| crystal | symmetry | case | method | remark | atomic spin population (Voronoi partitioning) [electrons] |
|---|---|---|---|---|---|
| diamond cubic Si | Fd$\bar{3}$m | substitutional cadmium atom (Cd$_{\mathrm{Si}}$), charge -1, spin 1/2, about Cs symmetry, nucleus: Si with 4 Si at 2.34 to 2.36 Å, 6.12 Å from the atom with the most spin | PBEsol on HSE06 geometries | sensitive to the k-mesh | 0.019 |